Calculated properties

ordered Sc0.5Al0.5N in P4/mmm, No. 123 / DFT (PBEsol) / formation energy -1.54 eV/atom
Cd2HgSeTe2 in Imm2, No. 44, P substituting for Te (next to 2 Cd and 2 Hg), on 1 of 10 sublattice sites / DFT (PBEsol) / calculated gap between filled and empty levels 0.000 eV
ordered In0.5Ga0.5Se in P-3m1, No. 164 / DFT-LDA / formation energy -0.48 eV/atom
ordered AlP0.6As0.4 in R3m, No. 160, (11-20) surface plane, d_slab = 3.9 Å / DFT (PBEsol) / electron affinity 3.83 eV
rock-salt MnO in Fm-3m, (110) surface, 6.3 Å film / DFT (PBE) (remark: not the ground state) / density of states within about 0.2 eV of the Fermi level 0.557 states/eV per atom / spin polarisation near the Fermi level 32.11 % / largest spin moment on one atom 4.389 μB
CsCl-type RuTi, (1 1 0) surface plane, d_slab = 10.9 Å / DFT (PBE) / surface energy 2.58 J/m2
HfSe2 in P-3m1, No. 164, -1.5% biaxial strain in the (0001) plane / revTPSS / calculated gap between filled and empty levels 0.084 eV
Ti3NiSi4 in Pm, No. 6 / r2SCAN meta-GGA / density of states within about 0.4 eV of the Fermi level 0.520 states/eV per atom
Ti3WSi8 in C2, Ge substituting for Si (next to 2 Si and 4 Ti), 1 in 24 / DFT (PBEsol) / density of states within about 0.4 eV of the Fermi level 0.411 states/eV per atom
Sb3As in R3m, No. 160 / PW91 / volume 29.0 Å³/atom
NaHS, (100) film, about 11 Å thick (on the ordered crystal's own axes), with K for the outermost Na / HSE06@PBE / electron affinity 0.90 eV
CsCl-type LiAg in Pm-3m, No. 221, (1 1 0) surface plane, d_slab = 13.4 Å / revPBE / work function 3.18 eV
CuAg2TaS2Te2 in Cmm2, No. 35 / DFT-LDA / formation energy -0.39 eV/atom
β-Si3N4 in P63/m, (0001) surface, 5.8 Å film / PW91 / ionization energy 6.23 eV
Ca3CO in Pm-3m, No. 221 / HSEsol / calculated band gap 0.84 eV
spinel Sn3N4 in Fd-3m, In substituting for Sn (4-fold site), 1 in 12 / TPSS (remark: doubtful) / net spin moment of the cell 0.994 μB